Calculated properties

## SiH$_{2}$Cl$_{2}$* → SiH$_{2}$Cl* + Cl* on Ni/Si-terminated NiSi(111) with 8.6 preadsorbed CO per nm², 1.16 nm² cell
RPBE//rev-vdW-DF2 results
remark: the surface itself rearranges; the barrier may be too high, as the path starts above the reactants' lowest state; the layer rearranges into a higher form than its reference, and a lower one may exist; the reactant is unbound in this method, so this means little
activation barrier from the adsorbed reactant: 3.88 eV

## dissociation of adsorbed HCOOH into adsorbed COOH and H on C$_{6}$H$_{6}$-precovered Mo(110) (1.7 C$_{6}$H$_{6}$ per nm²), 1.75 nm² cell
RPBE//rev-vdW-DF2 results
remark: the barrier may be too high, as the path starts above the reactants' lowest state
activation barrier from the adsorbed reactant: 0.19 eV
reverse activation barrier from the separately adsorbed products: 0.69 eV

## the reaction BH* → B* + H* on Rh(100)
RPBE//rev-vdW-DF2 results
remark: the saddle is mainly another motion than the bond's breaking
activation barrier from the adsorbed reactant: 0.01 eV

## the reaction Ni(CH3N(CH3)CH2C(CH3)O)(dmap)* → Ni(dmap)* + CH3N(CH3)CH2C(CH3)O* on Al-terminated NiAl(100), dmap: 1-dimethylamino-2-propoxide
optB88-vdW//rev-vdW-DF2 results
remark: the same calculation in rev-vdW-DF2 missed its lab check; close to its periodic image, so may depend on the cell's size; an earlier saddle may be higher
activation barrier from the adsorbed reactant: 0.66 eV

## dissociation of adsorbed RuOF$_{4}$ into adsorbed RuOF$_{3}$ and F on CO-precovered Ru(0001) (7.9 CO per nm²), 1.02 nm² cell
r²SCAN+rVV10//rev-vdW-DF2 results
remark: the same calculation in rev-vdW-DF2 missed its lab check on clean surfaces' barriers
activation barrier from the adsorbed reactant: 0.44 eV
energy of the transition state relative to the gas-phase reactant: -4.24 eV
energy of the transition state less that on the clean surface, both relative to the gas: 0.86 eV

## CF$_{2}$C(O)CC(CF$_{3}$)O(ads) → CF$_{3}$C(O)CC(CF)O(ads) + F(ads) on Al/Cu-terminated θ-CuAl$_{2}$(101)
optB88-vdW//rev-vdW-DF2 results
remark: the same calculation in rev-vdW-DF2 missed its lab check; the surface itself rearranges
activation barrier from the adsorbed reactant: 0.54 eV

## the reaction Ir(C2H4)2(acac)* → Ir(C2H4)2* + acac* on Ir(111) precovered with 5.6 CO per nm², 1.61 nm² cell, acac: acetylacetonate
r²SCAN+rVV10//rev-vdW-DF2 results
remark: the same calculation in rev-vdW-DF2 missed its lab check on clean surfaces' barriers; DFT didn't follow the whole path
activation barrier from the adsorbed reactant: 0.67 eV
energy of the transition state relative to the gas-phase reactant: -1.58 eV

## Al(CH$_{3}$CH(CH$_{2}$)CH$_{3}$)2(acac)* → Al(CH$_{3}$CH(CH$_{2}$)CH$_{3}$)2* + acac* on the Al/Ru-terminated RuAl(110) surface, acac: acetylacetonate
rev-vdW-DF2 results
remark: this method missed its lab check; the barrier may be too low, as DFT didn't follow the whole path; DFT didn't follow the whole path
activation barrier from the adsorbed reactant: 1.00 eV
energy of the transition state relative to the gas-phase reactant: -1.47 eV